{"compound": "Ru6Pt (0001) surface", "space_group": "R-3m", "system": "15.4-Å-thick slab", "method": "PBEsol", "density of states within about 0.2 eV of the Fermi energy [states/eV per atom]": 1.113}